Calculations on CsCl-type ScPt with DFT-PBEsol yield a magnetization M of 0.0 μB/atom.

Calculations on trigonal Ge1 O4 Si1 (P3121) with r²SCAN+rVV10 yield a magnetization M of 0.0 μB/atom.

Calculations on Li4CdGe2TeS6 (Cc) with r²SCAN+rVV10 yield a magnetization M of 0.0 μB/atom.

With BEEF-vdW, on RPBE's structures, we obtain for the (112) surface plane of tetragonal Al2 Si1 Ti1 (P42/mmc) a BEEF-vdW hydrogen adsorption energy E_ads of -0.36 eV, a BEEF-vdW nitrogen adsorption energy E_ads of -1.56 eV and a hydrogen adsorption energy minus nitrogen adsorption energy with the BEEF-vdW functional of 1.20 eV.

With DFT-r2SCAN, we obtain for the (20-21) surface plane of hexagonal B2 Pa1 Tc3 (P6/mmm) a WF of 4.0 eV.

Calculations on monoclinic Co2 Ga4 O9 (C2/m) with DFT-r2SCAN yield a calculated minimum direct energy gap of 1.66 eV.

Calculations on hexagonal K2 Pt8 Rb1 (P63/mmc) with DFT-r2SCAN yield a density ρ of 12.83 g/cm^3, a ΔE vs. competing phases of 112 meV atom⁻¹, an atomization energy per atom of 4.49 eV/atom and a Fermi-level density of states of 0.46 per eV per atom.

Calculations on the (0001) surface plane of C40 VSi2 (P6222) with DFT-r2SCAN yield a surface energy per unit area of 2.1 J/m².

Calculations on trigonal Ga1 Si1 Te1 (P-3m1) with r²SCAN+D4 yield a volume of 27 Å^3/atom.

Calculations on trigonal Ag1 Li1 Lu2 O4 (P-3m1) with r²SCAN+rVV10 yield an effective mass of electrons of 1.12 m0.

Calculations on BeTiN2 (Pna21) with r²SCANh yield a volume of 10 Å^3/atom.

Calculations on a neutral O vacancy defect in orthorhombic O5 Ti1 Tl2 (Pnma) (O-rich growth conditions) with DFT-r2SCAN yield a formation enthalpy of 1.0 eV.

Calculations on tetragonal Al2 N4 Si1 Zn1 (I-42m) with DFT-HSE06 yield a Heyd–Scuseria–Ernzerhof (HSE06) bulk modulus B of 215 GPa, a shear modulus calculated with the HSE06 hybrid functional of 129 GPa and an E (HSE06) of 323 GPa.

Calculations on monoclinic Ge16 Hf6 Sc1 Ta1 (C2) with RPBE (remark: −0.13 eV and −0.34 eV on other faces) yield a DFT-RPBE adsorption energy E_ads of H of -0.13 eV.

Calculations on hexagonal B2 Ca1 Cs1 Na2 Pt6 (P6/mmm) with DFT-r2SCAN yield a density ρ of 10.69 g/cm^3, a ΔE vs. competing phases of 59 meV atom⁻¹, an atomization energy per atom of 4.81 eV/atom and a Fermi-level density of states of 0.31 per eV per atom.

With DFT-r2SCAN, we obtain for hexagonal N2 Ti1 W1 (P63/mmc) a modulus of rigidity (G) of 218 GPa and a Young's modulus of 537 GPa.